Calculated properties

Calculations on the band of the Si-N stretch of NH2 bonded to Si (mixed with the motion of the slab's own bonds; one mode per cell) at the reacting site before the step N-H* + SiHCl3 → N-SiHCl2* + HCl on β-Si3N4(0001) with 6.0 NH2 and 6.0 NH per nm² (1.5 nm² cell) with DFT (PBEsol) (remark: such values missed their lab check in r2SCAN+rVV10) yield a harmonic wavenumber of 821 cm⁻¹.
Calculations on HCOOH(ads) → COOH(ads) + H(ads) on Ru(10-15) with 2.2 nm⁻² of preadsorbed trimethylenemethane (1.35 nm² cell, tmm: trimethylenemethane) with optB88-vdW//rev-vdW-DF2 (remark: the same calculation in rev-vdW-DF2 missed its lab check on clean surfaces' barriers; the layer rearranges into a lower form than its reference; the layer has a lower arrangement that the search missed; the barrier may be too high, as the path starts above the reactants' lowest state; counts from the reactant's rearranged layer; the top may be too high, as its layer is in a higher form than the reactant's; the search may have missed a lower arrangement of the layer) yield a reverse activation barrier from the separately adsorbed products of 1.09 eV.
Calculations on an O atom (bonded to 3 Al at 1.79 to 1.91 Å; 2.5 Å from the defect's centre; 2.8 Å into the amorphous Al2O3 from the interface) at an O vacancy (charge 0; 3.1 Å into the amorphous Al2O3 from the interface) in a stack of amorphous HfO<sub>2</sub> film on amorphous Al<sub>2</sub>O<sub>3</sub> with HSE06 ΔSCF (remark: atoms' shifts narrowly missed their lab check; one small model of the interface) yield a ΔBE (O 1s, same atom, with defect minus without) of 0.08 eV.
With BEEF-vdW on rev-vdW-DF2 geometries, we obtain for an ordered monolayer of the alcohol C10H5F17O (R-OH → RO* + H*, R = 1H,1H,2H,2H-perfluorodecyl, H* on a surface anion) on clean anatase TiO<sub>2</sub>(101) surface (remark: not checked against measurements; a small difference, which magnifies errors; at one density or more, protons moved, so the layer isn't quite the equation's product) a differential reaction energy per molecule from 2.07 to 2.58 molecules/nm² (negative = favorable) of -2.3 eV and a differential reaction energy per molecule from 2.58 to 3.45 molecules/nm² (negative = favorable) of -1.8 eV.
With r2SCAN ΔSCF on r2SCAN+rVV10 geometries, we obtain for an F atom (in C4F6; bonded to C; F-C 1.38 Å; one of 3 alike) of reacted hexafluorobutadiene (turned into C5H3F6 (with CH3 from the slab, on Si)) on α-cristobalite SiO2(101) with 2.4 OSiMe3 and 2.4 OH per nm² (coverage 0.61 per nm²) (remark: not checked against measurements; one of several forms of this termination; other products may be lower) a F 1s core-electron binding-energy shift relative to molecular C<sub>4</sub>F<sub>6</sub> in the gas phase, F bound to C, mean over 6 atoms of -2.75 eV, a F 1s CLS, initial-state component, relative to F bonded to C in C<sub>4</sub>F<sub>6</sub>(g), 6-atom mean of -1.81 eV and a final-state component of the F 1s core-level shift (CLS) vs. F bonded to C in gas-phase C<sub>4</sub>F<sub>6</sub>, mean of 6 such atoms of -0.94 eV.
Calculations on Si-site Li in zircon-type ZrSiO<sub>4</sub> with DFT (r2SCAN) (remark: this charge state isn't settled) yield a nearest-neighbor Li-O distance (charge state 0) of 1.75 Å, a lithium displacement from the lattice site in the 0 charge state of 1.66 Å, a nearest-neighbor Li-O distance (charge state -2) of 1.78 Å, a lithium displacement from the lattice site in the -2 charge state of 0.04 Å, a nearest-neighbor Li-O distance (charge state -3) of 1.78 Å and a lithium displacement from the lattice site in the -3 charge state of 0.02 Å.
Calculations on InAlP2 (P-4m2) with Mg on 12.5% of the Al sites (1.4×10²¹ cm⁻³) (ordered alloy, periodic array of neutral dopants, at the undoped r2SCAN lattice, no spin-orbit coupling) with HSE06 on r2SCAN geometries (remark: not checked against measurements) yield a carrier group velocity at the Fermi surface divided by that of the pristine host band, corrected for the array's zone folding of 0.97, an unfolded spectral weight at the Fermi wave vector k<sub>F</sub> of 82 %, a Mg-projected weight of the band at E<sub>F</sub> of 0.9 % and a band weight on replaced host atom (undoped, at FS) of 0.7 %.
Calculations on the reaction Rh(EtCp)(chd)* → Rh(EtCp)* + chd* on Rh(211) precovered with 1.1 (EtCp) per nm² (1.78 nm² cell, chd: 1,3-cyclohexadiene) with rev-vdW-DF2 (remark: DFT didn't follow the whole path) yield a d(Rh–C) at the transition state for the bond being cleaved of 2.81 Å, a magnitude of the imaginary vibrational wavenumber at the saddle point, slab kept rigid of 30 cm⁻¹, a net Bader charge of the adsorbate at the transition state of -0.28 e and a change in forward activation energy on including zero-point energy of -0.04 eV.